DFT results

Crystal  Symmetry  Case  Functional  Result
Al$_{3}$Ge  Cmcm, #63  non-spin-polarized  DFT (r2SCAN)  heat of formation 0.09 eV/atom
IrRhMgS$_{4}$  Imma, #74  temperature: 300, mass of: Rh, mass: 192.2  Boltzmann equation in PET-MAD, on a structure that the potential relaxed and DFT didn't, with Rh's mass set to 192.2  wave-like tunneling fraction of κ$_{L}$ at 300 K from the Boltzmann transport equation with a machine learning potential and one element's atomic mass altered 0.83 %; four-phonon scattering fraction for heat-carrying phonons at 300 K (BTE, MLIP, one element's mass changed) 2.3 %; Λ$_{50}$ at 300 K (phonon BTE, MLIP, mass of one element changed) 191.8 nm; κ$_{lat}$(300 K) along the a axis from the BTE with MLIP force constants and mass substitution on one element 19.24 W m⁻¹ K⁻¹; lattice thermal conductivity along the b axis at 300 K from the Boltzmann transport equation using a machine-learning potential with the atomic mass of one element changed 18.50 W m⁻¹ K⁻¹; c-axis lattice thermal conductivity κ$_{l}$ at T = 300 K from Boltzmann transport with a machine-learning force field (MLFF) and a modified mass for one atomic species 18.04 W m⁻¹ K⁻¹
ReWNbS$_{6}$  P2$_{1}$/m, #11  scheme: MBD-FI, parts: layers  HSE06+TS (on r²SCAN's structures)  HSE06+TS exfoliation energy 31.7 meV/Å^2
SnAlNb$_{6}$(210) slab  Pm-3, #200  -  DFT (PBEsol)  specific surface energy 2.18 J/m²
Lu$_{2}$O$_{4}$  C2/m, #12  -  DFT (r2SCAN)  heat of formation -3.20 eV/atom
RhO2  I4/m  -  DFT (PBEsol)  electron mean free path–resistivity product λρ_0 54.9 10⁻¹⁶ Ω m²; ρλ along the best axis 36.7 10⁻¹⁶ Ω m²; ρ × λ (worst-case axis) 73.2 10⁻¹⁶ Ω m²; degree of current spin polarization (negative when minority-spin dominated) 0.00 %; ratio of the highest to the intermediate plasma energy ħω_p 1.3
L12 Pt3Ga  Pm-3m  (110) surface  DFT (r2SCAN)  specific surface energy 1.84 J/m²
AlTlFeH$_{6}$  C2/m, #12  -  hybrid DFT (HSE06)  computed band gap 2.44 eV